Computed values

1. TaN (tantalum nitride) (space group No. 187), isolated 3.03 nm thick (0001) slab, 21 atomic layers, both faces Ta-terminated, 300 K, current along [1-100]: r²SCAN (remark: not checked against measurements; magnetic here, unlike the bulk, perhaps spuriously; functionals differ widely on its moments; another spin state competes) ballistic conductance per width (Fermi level shifted by -0.2 eV) 10.9 G₀/nm, ballistic conductance per width (Fermi level shifted by -0.1 eV) 8.89 G₀/nm, ballistic conductance per width (Fermi level shifted by +0.1 eV) 6.30 G₀/nm, ballistic conductance per width (Fermi level shifted by +0.2 eV) 5.96 G₀/nm
2. bare Ni(111) surface, Cl atom (in ClMoO2; bonded to Mo) of reacted MoO2Cl2 (split into ClMoO2 (on Ni) and Cl (on Ni)), coverage 1.20 per nm²: PBEsol ΔSCF on r2SCAN+rVV10 geometries (remark: not checked against measurements; other products may be lower) core-level Cl 2p3/2 binding-energy shift (relative to Cl bonded to Mo in gaseous MoO2Cl2, after adding the adsorbate-free surface's work function) -2.78 eV
3. hawleyite (cadmium sulphide), Br on the S site (Br_S), in the growth that favours it most, with chemical potentials relative to the elements of -1.6 eV for Br and -1.61 eV for S: r2SCAN with HSE06 band edges (remark: not checked against measurements) formation energy with Fermi level at valence band top (charge +1) -1.50 eV, formation energy with Fermi level in mid gap -0.44 eV
4. gaseous thiophene: G0W0@ωB97X-D3(BJ)//ωB97X-D3(BJ) (remark: not checked against measurements) binding energy of occupied level 10 (counted from the highest, with levels of like energy grouped) 23.0 eV, binding energy of occupied level 11 (counted from the highest, with levels of like energy grouped) 23.1 eV, binding energy of occupied level 12 (counted from the highest, with levels of like energy grouped) 27.0 eV
5. beta-Si3N4 (space group P63/m), Ag on Si's site, charge +1, spin 2, about Cs symmetry, nucleus: Ag with 4 N at 2.02 to 2.05 Å, part of the defect, 2.03 Å from the atom with the most spin: r2SCAN on HSE06 geometries (remark: the ground state is unsure) net spin on the atom (in its Voronoi cell) 0.655 electrons
6. initially clean asymmetric-dimer Ge(100)-p(2×2) with Br added to a coverage of 12.5 × 10¹⁴ atoms/cm², recoil ejection of GeBr2 from the surface, kick along the outward normal to the group GeBr2 as a whole, which has 2 Ge-Ge bonds to the surface and whose Ge lies 1.57 Å below the highest atom, 1.28 nm² cell at 0 K, one trajectory after a recoil of 3.29 eV: r2SCAN molecular dynamics kinetic energy of the GeBr2 along the normal (at 410.79 fs) 0.39 eV, kinetic energy of the GeBr2 along the normal (at 500.79 fs) 0.35 eV, kinetic energy of the GeBr2 along the normal (at 590.79 fs) 0.34 eV, kinetic energy of the GeBr2 along the normal (at 686.79 fs) 0.31 eV
7. HfZrO4 (HZO) (space group No. 7), N–Y complex (N_O–Y_Zr), an ordered alloy, in its lowest form at each charge: DD-r2SCAN (remark: not checked against measurements) relaxation volume (charge +2, Fermi level at the valence band top) 11.4 Å³, relaxation volume (charge +2, Fermi level at the conduction band bottom) 15.7 Å³, slope of the formation energy with tensile biaxial strain in the (001) plane (charge +2, Fermi level at the valence band top) -246 meV/%, slope of the formation energy with tensile strain under uniaxial stress along [100] (charge +2, Fermi level at the valence band top) -45 meV/%
8. N migration toward the Al-terminated (110) face of Al3Ta from below, 1.4 N atoms/nm², from its most stable site 2.15 to 5 Å deep to that up to 2.15 Å deep: r2SCAN+rVV10 + harmonic transition-state theory on rescaled rev-vdW-DF2 geometries and vibrations (remark: not checked against measurements) log10 of the rate constant in s⁻¹ (200 °C) 0.3, log10 of the rate constant in s⁻¹ (300 °C) 2.5, log10 of the rate constant in s⁻¹ (400 °C) 4.0